Relaxed structures from a DFT study of Mo on Ga's site in Ga3AlP4 (P-43m)

They can include metastable forms and reference structures, such as a clean host or a free molecule. Learned potentials proposed many of the starting structures, and made any amorphous part.

A periodic cell (Al6Ga17MoP24, charge +2, net moment 1 μB), relaxed in HSE06 with forces of up to 0.15 eV/Å left:
48
Lattice="-5.4595 -5.4595 5.4595 -5.4595 5.4595 5.4595 -5.4595 0 -10.9189" pbc="T T T"
P -6.789 1.35 -6.876
Ga -8.155 -2.679 -5.492
Al -10.881 0.011 -5.488
Al -5.397 -0.011 -5.45
Ga -8.204 2.784 -5.436
P -12.264 -1.36 -4.057
P -6.797 -1.365 -4.108
P -9.536 1.359 -4.111
P -9.588 -4.1 -4.038
Ga -8.132 0.028 -2.779
Mo -10.918 -2.715 -2.724
Ga -13.686 0.029 -2.689
Ga -2.72 -0.014 -2.732
Ga -10.905 2.737 -2.737
P -9.559 -1.357 -1.409
P -4.083 -1.371 -1.372
P -12.28 1.367 -1.359
P -6.81 1.358 -1.369
P -9.539 4.077 -1.362
Ga -8.149 -2.785 0.021
Al -10.94 0.015 0.021
Al -5.448 -0.01 -0.018
Al -0.046 -0.01 -0.017
Ga -8.169 2.714 0.004
P -6.824 -1.356 1.342
P -9.545 -4.093 1.376
P -12.259 -1.373 1.376
P -9.536 1.349 1.354
P -4.109 1.363 1.369
P -6.82 4.09 1.361
Ga -5.46 -2.734 2.698
Ga -8.18 -0.013 2.724
Ga -2.751 -0.034 2.672
Ga -10.887 2.721 2.719
Ga -5.478 2.723 2.732
Ga -10.894 -2.733 2.75
Ga -13.612 -0.032 2.777
P -6.811 -4.089 4.075
P -9.534 -1.355 4.109
P -4.1 -1.376 4.081
P -6.825 1.346 4.099
P -12.256 1.361 4.085
P -4.109 4.097 4.099
Ga -8.213 -2.789 5.427
Ga -8.19 2.716 5.445
Al -10.914 -0.01 5.468
P -9.546 1.357 6.817
P -6.819 4.075 6.816

A periodic cell (Al6Ga17MoP24, charge +1, net moment 2 μB), relaxed in HSE06:
48
Lattice="-5.4595 -5.4595 5.4595 -5.4595 5.4595 5.4595 -5.4595 0 -10.9189" pbc="T T T"
P -6.831 1.36 -6.825
Ga -8.17 -2.699 -5.476
Al -10.899 0.016 -5.471
Al -5.43 -0.004 -5.453
Ga -8.205 2.76 -5.442
P -9.552 -4.09 -4.087
P -6.811 -1.361 -4.097
P -9.55 1.369 -4.098
P -4.092 1.365 -4.089
Ga -8.161 0.021 -2.757
Mo -10.922 -2.72 -2.722
Ga -13.67 0.021 -2.704
Ga -2.726 -0.006 -2.73
Ga -10.916 2.734 -2.73
P -9.544 -1.36 -1.361
P -4.086 -1.368 -1.362
P -12.283 1.371 -1.36
P -6.816 1.36 -1.365
P -9.552 4.088 -1.362
Ga -8.166 -2.758 0.018
Al -10.934 0.016 0.012
Al -5.454 -0.007 -0.006
Al -0.025 -0.003 -0.005
Ga -8.185 2.72 -0.001
P -12.274 -1.363 1.369
P -6.824 -1.359 1.36
P -9.549 1.359 1.363
P -4.104 1.364 1.366
P -6.827 4.09 1.361
Ga -10.909 -2.73 2.737
Ga -5.462 -2.731 2.72
Ga -8.187 -0.006 2.73
Ga -2.745 -0.02 2.7
Ga -10.904 2.729 2.731
Ga -5.469 2.73 2.728
Ga -13.631 -0.016 2.758
P -6.82 -4.092 4.089
P -9.551 -1.358 4.1
P -4.101 -1.365 4.094
P -12.27 1.364 4.094
P -6.824 1.359 4.095
P -4.104 4.099 4.098
Ga -8.208 -2.758 5.44
Al -10.921 -0.006 5.465
Ga -8.188 2.721 5.458
P -6.83 -1.362 6.821
P -9.555 1.36 6.823
P -6.821 4.087 6.822

A periodic cell (Al6Ga17MoP24, net moment 1 μB), relaxed in HSE06:
48
Lattice="-5.4595 -5.4595 5.4595 -5.4595 5.4595 5.4595 -5.4595 0 -10.9189" pbc="T T T"
Ga -8.189 -0.019 -8.185
P -6.825 1.363 -6.827
Ga -8.168 -2.728 -5.473
Al -10.906 -0.002 -5.458
Al -5.441 -0.002 -5.466
Ga -8.192 2.733 -5.453
P -9.543 -4.092 -4.093
P -12.283 -1.371 -4.09
P -6.809 -1.363 -4.104
P -9.547 1.36 -4.097
P -12.274 4.091 -4.097
Mo -10.916 -2.732 -2.73
Ga -8.165 0.007 -2.737
Ga -2.721 -0.008 -2.733
Ga -10.909 2.727 -2.735
P -9.54 -1.373 -1.377
P -4.084 -1.372 -1.364
P -12.272 1.362 -1.372
P -6.801 1.365 -1.372
P -9.545 4.092 -1.37
Ga -8.169 -2.739 -0.002
Al -10.915 -0.003 -0.01
Al -5.447 -0.004 -0.003
Al -0.002 0 -0.001
Ga -8.182 2.72 -0.011
P -9.538 -4.102 1.357
P -12.261 -1.374 1.357
P -6.817 -1.364 1.36
P -9.549 1.358 1.357
P -4.087 1.354 1.365
P -6.819 4.086 1.357
Ga -10.896 -2.734 2.722
Ga -5.463 -2.733 2.73
Ga -13.631 -0.016 2.718
Ga -8.181 -0.004 2.725
Ga -10.909 2.727 2.726
Ga -5.452 2.726 2.725
P -6.822 -4.099 4.095
P -9.545 -1.363 4.091
P -4.099 -1.375 4.099
P -12.271 1.355 4.088
P -6.813 1.358 4.093
Ga -8.192 -2.737 5.452
Al -10.915 -0.004 5.457
Ga -8.179 2.721 5.461
P -9.559 1.367 6.822
Ga -8.196 0.009 8.187
P -9.554 -1.362 9.555

A periodic cell (Al6Ga17MoP24, charge -2, net moment 1 μB), relaxed in HSE06:
48
Lattice="-5.4595 -5.4595 5.4595 -5.4595 5.4595 5.4595 -5.4595 0 -10.9189" pbc="T T T"
P -6.818 -1.344 -9.549
Ga -8.199 -0.008 -8.149
P -9.572 -1.38 -6.805
P -6.877 1.358 -6.77
Ga -8.168 -2.745 -5.47
Al -5.487 0.003 -5.455
Al -10.93 -0.025 -5.419
Ga -8.208 2.727 -5.444
P -9.533 -4.053 -4.113
P -12.233 -1.408 -4.058
P -6.819 -1.374 -4.084
P -9.566 1.361 -4.074
Mo -10.946 -2.824 -2.706
Ga -5.465 -2.734 -2.717
Ga -8.207 -0.024 -2.705
Ga -2.727 0.01 -2.731
Ga -10.917 2.727 -2.727
P -9.591 -1.414 -1.419
P -4.094 -1.357 -1.354
P -12.262 1.356 -1.385
P -6.81 1.383 -1.379
P -9.556 4.117 -1.368
Ga -8.201 -2.694 -0.028
Al -16.344 0.019 0.01
Al -10.89 -0.028 -0.045
Al -5.462 0.021 0.004
Ga -8.193 2.739 -0.016
P -9.542 -4.097 1.349
P -12.265 -1.367 1.347
P -6.826 -1.355 1.367
P -9.564 1.373 1.358
P -4.084 1.359 1.361
P -6.817 4.104 1.352
Ga -10.901 -2.723 2.711
Ga -5.472 -2.728 2.743
Ga -13.649 0.009 2.681
Ga -8.182 0.028 2.727
Ga -5.446 2.734 2.72
P -6.833 -4.098 4.107
P -9.545 -1.354 4.085
P -12.287 1.353 4.101
P -6.801 1.374 4.098
Ga -8.17 -2.691 5.478
Al -10.908 0.018 5.453
Ga -8.175 2.738 5.469
P -9.558 1.381 6.833
Ga -8.16 -0.023 8.156
P -9.555 -1.361 9.55

A periodic cell (Al6Ga17MoP24, charge +3), relaxed in HSE06:
48
Lattice="-5.4595 -5.4595 5.4595 -5.4595 5.4595 5.4595 -5.4595 0 -10.9189" pbc="T T T"
P -6.781 1.409 -6.868
Ga -8.132 -2.649 -5.515
Al -10.879 0.03 -5.491
Al -5.383 -0.014 -5.436
Ga -8.237 2.81 -5.409
P -12.265 -1.392 -4.062
P -6.801 -1.356 -4.103
P -9.55 1.361 -4.099
P -9.604 -4.04 -4.043
Ga -8.124 0.049 -2.788
Mo -10.921 -2.704 -2.722
Ga -2.726 -0.023 -2.73
Ga -10.914 2.741 -2.733
Ga -5.456 2.723 -2.706
P -9.569 -1.386 -1.39
P -4.086 -1.372 -1.367
P -12.282 1.367 -1.362
P -9.551 4.075 -1.359
P -6.818 1.356 -1.349
Al -10.955 0.031 0.033
Al -5.451 -0.019 -0.012
Al -0.072 -0.013 -0.025
Ga -8.176 2.714 0.014
Ga -8.128 -2.795 0.051
P -9.551 -4.084 1.383
P -12.272 -1.359 1.378
P -6.817 -1.355 1.358
P -9.534 1.345 1.361
P -4.117 1.372 1.373
P -6.827 4.087 1.366
Ga -2.771 -0.046 2.645
Ga -5.457 -2.736 2.705
Ga -8.187 -0.022 2.73
Ga -10.882 2.725 2.718
Ga -5.49 2.723 2.738
Ga -13.6 -0.044 2.816
P -6.823 -4.082 4.076
P -9.558 -1.354 4.101
P -4.103 -1.362 4.087
P -6.837 1.345 4.1
P -12.255 1.376 4.086
P -4.119 4.104 4.104
Ga -8.248 -2.796 5.404
Ga -8.198 2.714 5.443
Al -10.926 -0.017 5.47
P -9.556 1.357 6.808
P -6.822 4.074 6.818
Ga -8.251 0.05 8.248

A periodic cell (Al6Ga17MoP24, charge -3), relaxed in HSE06 with forces of up to 0.13 eV/Å left:
48
Lattice="-5.4595 -5.4595 5.4595 -5.4595 5.4595 5.4595 -5.4595 0 -10.9189" pbc="T T T"
P -6.973 1.278 -6.706
Ga -8.186 -2.756 -5.472
Al -5.485 -0.015 -5.457
Ga -8.225 2.768 -5.45
Al -10.888 -5.425 -5.442
Al -10.94 -0.031 -5.415
P -9.572 -4.018 -4.091
P -6.836 -1.377 -4.087
P -9.576 1.37 -4.084
P -12.182 -1.446 -4.034
Ga -8.238 -0.032 -2.705
Ga -2.737 0.011 -2.745
Ga -10.932 2.719 -2.725
Mo -11.037 -2.93 -2.632
P -9.635 -1.462 -1.475
P -4.101 -1.371 -1.37
P -12.278 1.338 -1.395
P -6.81 1.379 -1.394
P -9.56 4.111 -1.375
Ga -8.223 -2.69 -0.067
Al -10.884 -0.051 -0.084
Al -5.459 0.024 -0.012
Ga -8.2 2.725 -0.031
P -9.552 -4.101 1.329
P -12.264 -1.362 1.341
P -6.833 -1.357 1.339
P -9.579 1.36 1.339
P -6.824 4.098 1.336
P -1.369 -1.351 1.358
P -4.084 1.359 1.352
Ga -10.903 -2.734 2.702
Ga -5.489 -2.741 2.727
Ga -13.672 0.018 2.656
Ga -8.182 0.037 2.704
Ga -2.771 -0.041 2.741
Ga -10.943 2.711 2.727
Ga -5.451 2.729 2.708
P -6.848 -4.098 4.101
P -9.542 -1.35 4.071
P -4.139 -1.397 4.107
P -12.297 1.343 4.09
P -6.801 1.366 4.079
Al -10.913 0.017 5.439
Ga -8.157 -2.672 5.485
Ga -8.177 2.727 5.451
P -9.564 1.376 6.817
Ga -8.149 -0.043 8.119
P -9.572 -1.343 9.538

A periodic cell (Al6Ga17MoP24, charge -1, net moment 2 μB), relaxed in HSE06:
48
Lattice="-5.4595 -5.4595 5.4595 -5.4595 5.4595 5.4595 -5.4595 0 -10.9189" pbc="T T T"
P -6.819 -1.338 -9.546
Ga -8.205 0.002 -8.159
P -6.907 1.354 -6.727
Al -10.905 -5.439 -5.459
Ga -8.146 -2.73 -5.501
Al -10.918 -0.02 -5.437
Al -5.466 0.007 -5.447
Ga -8.234 2.738 -5.415
P -9.502 -4.058 -4.155
P -12.23 -1.403 -4.069
P -6.817 -1.369 -4.091
P -9.578 1.358 -4.067
Mo -10.94 -2.856 -2.702
Ga -8.201 -0.018 -2.713
Ga -2.728 0.003 -2.731
Ga -10.918 2.735 -2.727
P -9.585 -1.402 -1.403
P -4.094 -1.361 -1.358
P -12.257 1.354 -1.392
P -6.816 1.375 -1.378
P -9.554 4.122 -1.373
Ga -8.192 -2.703 -0.018
Al -10.908 -0.025 -0.03
Al -5.461 0.014 0
Ga -8.193 2.74 -0.017
P -9.538 -4.091 1.356
P -12.271 -1.367 1.361
P -6.823 -1.356 1.364
P -9.558 1.366 1.351
P -4.09 1.366 1.36
P -6.819 4.099 1.356
Ga -10.903 -2.726 2.72
Ga -5.47 -2.733 2.735
Ga -13.641 0.017 2.693
Ga -8.183 0.017 2.727
Ga -10.919 2.726 2.733
Ga -5.452 2.734 2.728
P -6.836 -4.093 4.101
P -9.547 -1.354 4.09
P -4.108 -1.377 4.099
P -12.28 1.36 4.1
P -6.81 1.37 4.103
Ga -8.175 -2.699 5.472
Al -10.91 0.012 5.458
Ga -8.178 2.739 5.471
P -9.552 1.373 6.832
Ga -8.162 -0.023 8.161
P -9.556 -1.356 9.554

A periodic cell (Al6Ga17MoP24, charge -1), relaxed in HSE06:
48
Lattice="-5.4595 -5.4595 5.4595 -5.4595 5.4595 5.4595 -5.4595 0 -10.9189" pbc="T T T"
Ga -8.187 -0.003 -8.162
P -9.558 -1.369 -6.808
P -6.821 1.376 -6.829
Ga -8.178 -2.747 -5.457
Al -5.474 0.003 -5.468
Ga -8.197 2.712 -5.46
P -9.556 -4.083 -4.088
P -12.274 -1.374 -4.079
P -6.815 -1.367 -4.091
P -9.56 1.358 -4.085
Mo -10.919 -2.732 -2.73
Ga -5.465 -2.729 -2.717
Ga -8.185 -0.004 -2.716
Ga -2.726 0.004 -2.731
Ga -10.917 2.729 -2.728
P -9.566 -1.375 -1.379
P -4.094 -1.359 -1.359
P -12.274 1.359 -1.372
P -6.806 1.376 -1.37
P -9.55 4.096 -1.363
Ga -8.192 -2.714 -0.011
Al -16.362 0.004 0.012
Al -10.901 -0.001 -0.007
Al -5.46 0.004 0.006
Ga -8.187 2.73 -0.005
P -9.545 -4.102 1.354
P -12.277 -1.369 1.352
P -6.823 -1.368 1.369
P -1.366 -1.364 1.366
P -9.556 1.375 1.374
P -4.087 1.355 1.36
P -6.817 4.098 1.359
Ga -10.908 -2.728 2.709
Ga -5.464 -2.726 2.748
Ga -13.648 -0.002 2.703
Ga -8.187 0.004 2.728
Ga -5.447 2.729 2.719
P -6.826 -4.1 4.104
P -9.552 -1.368 4.088
P -12.285 1.356 4.099
P -6.818 1.373 4.084
P -4.101 4.093 4.095
Ga -8.181 -2.713 5.466
Al -10.913 0.005 5.453
Al -5.474 -0.002 5.47
Ga -8.186 2.73 5.463
P -9.566 1.377 6.829
Ga -8.19 -0.003 8.177

A periodic cell (Al6Ga17MoP24, charge -2, net moment 3 μB), relaxed in HSE06:
48
Lattice="-5.4595 -5.4595 5.4595 -5.4595 5.4595 5.4595 -5.4595 0 -10.9189" pbc="T T T"
P -6.821 -1.338 -9.534
Ga -8.197 0.017 -8.137
P -9.552 -1.389 -6.802
P -6.873 1.382 -6.779
Ga -8.15 -2.769 -5.477
Al -5.475 0.029 -5.48
Al -10.904 -5.42 -5.432
Al -10.929 -0.05 -5.425
Ga -8.229 2.702 -5.443
P -9.545 -4.032 -4.125
P -6.804 -1.37 -4.108
P -9.572 1.331 -4.067
Mo -10.921 -2.736 -2.689
Ga -5.459 -2.727 -2.73
Ga -8.181 -0.035 -2.705
Ga -2.733 -0.001 -2.733
Ga -10.92 2.713 -2.731
P -4.093 -1.363 -1.35
P -12.261 1.325 -1.397
P -6.804 1.388 -1.38
P -9.557 4.124 -1.388
P -9.497 -1.393 -1.326
Ga -8.154 -2.714 0.021
Al -10.897 -0.04 -0.031
Al -5.462 0.017 0.007
Ga -8.198 2.747 -0.029
P -12.29 -1.37 1.341
P -9.544 -4.097 1.356
P -6.796 -1.351 1.397
P -9.556 1.374 1.351
P -4.094 1.364 1.362
P -6.822 4.097 1.353
Ga -10.916 -2.712 2.696
Ga -13.658 0.037 2.667
Ga -8.183 0.026 2.729
Ga -5.452 2.734 2.729
Ga -5.461 -2.73 2.762
P -6.84 -4.105 4.099
P -9.572 -1.346 4.062
P -12.278 1.362 4.095
P -6.806 1.37 4.109
P -4.112 4.101 4.107
Ga -8.21 -2.711 5.439
Al -10.914 0.013 5.45
Ga -8.173 2.74 5.484
P -6.833 -1.432 6.792
P -9.563 1.375 6.835
Ga -8.175 -0.051 8.145

A periodic cell (Al6Ga17MoP24, charge -2, net moment 5 μB), relaxed in HSE06:
48
Lattice="-5.4595 -5.4595 5.4595 -5.4595 5.4595 5.4595 -5.4595 0 -10.9189" pbc="T T T"
P -6.831 -1.362 -9.541
Ga -8.205 -0.021 -8.141
P -9.575 -1.4 -6.79
P -6.877 1.302 -6.779
Al -5.478 -0.003 -5.475
Ga -8.198 2.693 -5.482
Ga -8.176 -2.767 -5.439
Al -10.934 -0.009 -5.436
P -9.503 -4.148 -4.136
P -6.812 -1.372 -4.078
P -9.558 1.36 -4.081
Mo -10.918 -2.73 -2.716
Ga -5.467 -2.727 -2.708
Ga -8.183 -0.002 -2.71
Ga -2.727 0.004 -2.73
Ga -10.919 2.714 -2.73
P -4.094 -1.356 -1.351
P -12.277 1.358 -1.38
P -6.798 1.399 -1.376
P -9.546 4.098 -1.379
P -9.488 -1.313 -1.312
Ga -8.178 -2.702 -0.005
Al -16.355 -0.003 0.018
Al -10.901 -0.012 -0.024
Al -5.464 0.017 0.004
Ga -8.198 2.734 -0.008
P -9.54 -4.104 1.346
P -12.263 -1.398 1.334
P -6.813 -1.347 1.389
P -9.57 1.381 1.376
P -4.083 1.35 1.36
P -6.818 4.104 1.352
Ga -10.897 -2.723 2.698
Ga -13.634 -0.016 2.681
Ga -8.185 0.032 2.732
Ga -5.442 2.735 2.705
Ga -5.481 -2.723 2.761
P -6.833 -4.105 4.115
P -9.564 -1.348 4.07
P -12.287 1.352 4.095
P -6.8 1.388 4.082
P -4.102 4.09 4.079
Ga -8.194 -2.699 5.462
Al -10.911 0.018 5.454
Ga -8.179 2.731 5.468
P -6.875 -1.32 6.773
P -9.579 1.396 6.838
Ga -8.187 -0.007 8.163

A periodic cell (Al6Ga17MoP24, net moment 1 μB), relaxed in HSE06:
48
Lattice="-5.4595 -5.4595 5.4595 -5.4595 5.4595 5.4595 -5.4595 0 -10.9189" pbc="T T T"
P -6.809 -1.343 -9.555
P -6.917 1.363 -6.723
Ga -8.12 -2.712 -5.525
Al -10.904 -0.015 -5.456
Al -5.458 0.006 -5.446
Ga -8.244 2.749 -5.4
P -9.462 -4.071 -4.186
P -12.25 -1.391 -4.087
P -6.802 -1.377 -4.094
P -9.573 1.353 -4.069
Mo -10.922 -2.857 -2.72
Ga -13.633 -0.017 -2.734
Ga -8.179 -0.015 -2.739
Ga -2.721 -0.006 -2.735
Ga -10.912 2.736 -2.733
P -9.56 -1.388 -1.389
P -4.082 -1.367 -1.361
P -12.247 1.353 -1.395
P -6.818 1.362 -1.376
P -9.554 4.116 -1.371
Ga -8.178 -2.734 -0.004
Al -10.912 -0.017 -0.016
Al -5.454 0.001 -0.009
Ga -8.188 2.733 -0.016
P -9.55 1.359 1.35
P -9.541 -4.095 1.362
P -12.269 -1.368 1.366
P -6.82 -1.359 1.357
P -4.09 1.363 1.354
P -6.817 4.092 1.353
Ga -10.904 -2.732 2.728
Ga -5.457 -2.735 2.72
Ga -13.632 0.006 2.718
Ga -8.179 0.007 2.726
Ga -2.738 0 2.731
Ga -10.903 2.721 2.733
Ga -5.456 2.726 2.721
P -6.819 -4.097 4.087
P -9.542 -1.358 4.093
P -4.095 -1.374 4.085
P -12.271 1.359 4.096
P -6.808 1.361 4.099
P -4.096 4.091 4.089
Ga -8.181 -2.733 5.45
Al -10.907 0.001 5.46
Ga -8.171 2.732 5.465
P -9.539 1.36 6.827
Al -10.904 0.012 10.904

A periodic cell (Al6Ga17MoP24, charge +2, net moment 1 μB), relaxed in DD-RSH-CAM:
48
Lattice="-5.4595 -5.4595 5.4595 -5.4595 5.4595 5.4595 -5.4595 0 -10.9189" pbc="T T T"
P -6.775 1.343 -6.865
Ga -8.155 -2.682 -5.495
Al -5.397 -0.017 -5.444
Ga -8.203 2.779 -5.434
P -9.598 -4.108 -4.051
P -12.25 -1.355 -4.066
P -6.797 -1.366 -4.109
P -9.543 1.352 -4.111
Ga -8.131 0.028 -2.777
Mo -10.916 -2.717 -2.724
Ga -2.721 -0.013 -2.735
Ga -10.909 2.737 -2.736
Ga -5.442 2.725 -2.713
P -9.568 -1.351 -1.398
P -4.085 -1.366 -1.367
P -12.277 1.356 -1.357
P -6.808 1.355 -1.36
P -9.543 4.079 -1.36
Ga -8.146 -2.785 0.02
Al -10.935 0.02 0.026
Al -5.446 -0.01 -0.016
Al -0.047 -0.013 -0.022
Ga -8.168 2.717 0.006
P -6.817 -1.354 1.341
P -9.548 -4.093 1.371
P -12.259 -1.364 1.368
P -9.534 1.348 1.356
P -4.109 1.359 1.366
P -6.814 4.092 1.36
Ga -5.46 -2.736 2.703
Ga -8.18 -0.016 2.726
Ga -2.749 -0.034 2.675
Ga -10.884 2.724 2.719
Ga -5.472 2.724 2.732
Ga -13.612 -0.029 2.778
P -6.814 -4.092 4.08
P -9.546 -1.353 4.108
P -4.105 -1.37 4.087
P -6.822 1.348 4.095
P -12.249 1.362 4.085
P -4.107 4.099 4.104
Ga -8.216 -2.784 5.428
Al -5.425 0.018 5.426
Ga -8.192 2.715 5.443
Al -10.917 -0.01 5.466
P -9.554 1.355 6.81
P -6.818 4.079 6.809
Ga -8.229 0.028 8.226

A periodic cell (Al6Ga17MoP24, charge +1, net moment 2 μB), relaxed in DD-RSH-CAM with forces of up to 0.13 eV/Å left:
48
Lattice="-5.4595 -5.4595 5.4595 -5.4595 5.4595 5.4595 -5.4595 0 -10.9189" pbc="T T T"
P -6.821 1.361 -6.826
Ga -8.173 -2.7 -5.473
Al -10.898 0.015 -5.47
Al -5.429 -0.003 -5.454
Ga -8.201 2.759 -5.445
P -9.563 -4.089 -4.086
P -12.278 -1.363 -4.097
P -6.807 -1.358 -4.101
P -9.551 1.367 -4.101
P -4.095 1.363 -4.091
Ga -8.165 0.017 -2.757
Mo -10.922 -2.719 -2.722
Ga -13.667 0.016 -2.704
Ga -2.726 -0.006 -2.73
Ga -10.916 2.733 -2.73
P -9.555 -1.361 -1.362
P -4.089 -1.365 -1.36
P -12.282 1.369 -1.357
P -6.815 1.355 -1.362
P -9.555 4.091 -1.36
Ga -8.169 -2.757 0.014
Al -10.936 0.015 0.011
Al -5.454 -0.007 -0.006
Al -0.026 -0.001 -0.004
Ga -8.185 2.72 -0.002
P -12.273 -1.36 1.368
P -6.822 -1.357 1.355
P -9.552 1.355 1.359
P -4.107 1.361 1.363
P -6.824 4.093 1.359
Ga -10.91 -2.73 2.739
Ga -5.461 -2.731 2.718
Ga -8.187 -0.008 2.73
Ga -2.742 -0.016 2.701
Ga -10.904 2.729 2.73
Ga -5.469 2.73 2.729
Ga -13.635 -0.013 2.757
P -6.817 -4.094 4.091
P -9.552 -1.357 4.105
P -4.102 -1.361 4.095
P -12.267 1.361 4.096
P -6.821 1.355 4.099
P -4.108 4.103 4.103
Ga -8.204 -2.757 5.443
Al -10.921 -0.006 5.466
Ga -8.188 2.721 5.458
P -9.556 1.355 6.821
P -6.818 4.09 6.82

A periodic cell (Al6Ga17MoP24, net moment 1 μB), relaxed in DD-RSH-CAM with forces of up to 0.11 eV/Å left:
48
Lattice="-5.4595 -5.4595 5.4595 -5.4595 5.4595 5.4595 -5.4595 0 -10.9189" pbc="T T T"
Ga -8.186 -0.018 -8.183
P -6.814 1.363 -6.831
Ga -8.173 -2.729 -5.469
Al -10.906 -0.003 -5.457
Al -5.442 -0.001 -5.467
Ga -8.188 2.732 -5.457
P -9.553 -4.091 -4.089
P -12.273 -1.372 -4.086
P -6.807 -1.36 -4.107
P -9.548 1.359 -4.102
P -12.271 4.094 -4.1
Mo -10.915 -2.731 -2.73
Ga -8.168 0.005 -2.736
Ga -2.721 -0.007 -2.733
Ga -10.909 2.726 -2.735
P -15.015 -1.359 -1.361
P -9.55 -1.374 -1.381
P -4.087 -1.37 -1.362
P -12.271 1.361 -1.367
P -6.799 1.361 -1.37
P -9.548 4.095 -1.368
Ga -8.173 -2.738 -0.006
Al -10.915 -0.003 -0.011
Al -5.447 -0.003 -0.003
Al -0.001 0 0.001
Ga -8.182 2.72 -0.012
P -9.541 -4.104 1.354
P -12.257 -1.371 1.354
P -6.816 -1.362 1.354
P -9.551 1.355 1.354
P -4.089 1.351 1.363
P -6.816 4.089 1.354
Ga -10.896 -2.734 2.723
Ga -5.464 -2.733 2.728
Ga -13.634 -0.015 2.716
Ga -8.181 -0.005 2.725
Ga -10.91 2.727 2.725
Ga -5.451 2.726 2.725
P -6.819 -4.102 4.098
P -9.546 -1.361 4.096
P -4.102 -1.372 4.101
P -12.269 1.351 4.09
P -6.81 1.355 4.096
Ga -8.188 -2.737 5.456
Al -10.915 -0.004 5.457
Ga -8.179 2.721 5.461
P -9.561 1.363 6.82
Ga -8.193 0.007 8.187

A periodic cell (Al6Ga17MoP24, charge -2, net moment 1 μB), relaxed in DD-RSH-CAM:
48
Lattice="-5.4595 -5.4595 5.4595 -5.4595 5.4595 5.4595 -5.4595 0 -10.9189" pbc="T T T"
P -6.816 -1.34 -9.552
Ga -8.196 -0.007 -8.147
P -6.861 1.36 -6.776
Ga -8.175 -2.744 -5.466
Al -5.486 0.002 -5.454
Al -10.93 -0.024 -5.419
Ga -8.201 2.728 -5.449
P -9.546 -4.053 -4.109
P -12.227 -1.409 -4.058
P -6.819 -1.372 -4.085
P -9.567 1.362 -4.081
Ga -13.615 -0.026 -2.761
Mo -10.946 -2.817 -2.706
Ga -5.465 -2.736 -2.717
Ga -8.213 -0.027 -2.707
Ga -2.728 0.011 -2.732
Ga -10.917 2.728 -2.727
P -9.599 -1.415 -1.417
P -4.096 -1.355 -1.352
P -12.262 1.355 -1.377
P -6.81 1.376 -1.379
P -9.558 4.12 -1.365
Ga -8.203 -2.695 -0.029
Al -16.344 0.018 0.01
Al -10.889 -0.027 -0.044
Al -5.461 0.021 0.003
Ga -8.193 2.738 -0.018
P -9.545 -4.1 1.345
P -12.261 -1.363 1.346
P -6.814 4.106 1.349
P -6.823 -1.352 1.362
P -9.566 1.37 1.355
P -4.084 1.356 1.359
Ga -10.901 -2.725 2.712
Ga -5.472 -2.729 2.741
Ga -13.652 0.009 2.68
Ga -8.182 0.029 2.727
Ga -5.446 2.733 2.719
P -6.83 -4.1 4.11
P -9.547 -1.35 4.088
P -4.116 -1.376 4.116
P -12.286 1.35 4.103
P -6.798 1.371 4.101
Ga -8.169 -2.691 5.479
Al -10.908 0.019 5.454
Ga -8.175 2.737 5.47
P -9.558 1.375 6.832
P -9.556 -1.358 9.552

A periodic cell (Al6Ga17MoP24, charge +3), relaxed in DD-RSH-CAM:
48
Lattice="-5.4595 -5.4595 5.4595 -5.4595 5.4595 5.4595 -5.4595 0 -10.9189" pbc="T T T"
P -6.771 1.41 -6.867
Ga -8.136 -2.652 -5.513
Al -10.879 0.029 -5.491
Al -5.384 -0.014 -5.435
Ga -8.234 2.807 -5.41
P -12.254 -1.393 -4.062
P -6.798 -1.354 -4.108
P -9.552 1.356 -4.102
P -9.615 -4.039 -4.043
Ga -8.126 0.045 -2.787
Mo -10.921 -2.703 -2.721
Ga -2.726 -0.02 -2.73
Ga -10.914 2.74 -2.733
Ga -5.457 2.723 -2.704
P -9.579 -1.386 -1.39
P -4.088 -1.367 -1.364
P -12.279 1.362 -1.359
P -9.555 4.079 -1.357
P -6.816 1.35 -1.344
Ga -8.131 -2.793 0.048
Al -10.956 0.031 0.033
Al -5.449 -0.018 -0.011
Al -0.071 -0.013 -0.025
Ga -8.176 2.715 0.013
P -9.556 -4.085 1.38
P -12.27 -1.355 1.375
P -6.813 -1.351 1.352
P -9.535 1.341 1.356
P -4.12 1.37 1.372
P -6.824 4.091 1.363
Ga -2.767 -0.042 2.648
Ga -5.455 -2.736 2.703
Ga -8.187 -0.024 2.73
Ga -10.88 2.725 2.716
Ga -5.492 2.723 2.74
Ga -13.604 -0.04 2.813
P -6.817 -4.083 4.08
P -9.561 -1.351 4.107
P -4.105 -1.358 4.09
P -6.836 1.34 4.105
P -12.252 1.374 4.087
P -4.122 4.106 4.108
Ga -8.246 -2.794 5.408
Ga -8.198 2.715 5.444
Al -10.928 -0.016 5.468
P -9.558 1.35 6.803
P -6.818 4.078 6.815
Ga -8.249 0.046 8.247
